We ran MACE-MPA-0 (machine-learned potential) on the Pd-Co compound PdCo (space group #166) (-2.25% biaxial (0001) strain at constant perpendicular cell length) (remark: not the ground state) and found that its E_strain is 20.04 meV atom⁻¹ and its mean in-plane stress σ∥ (positive = tensile) is -11.39 GPa.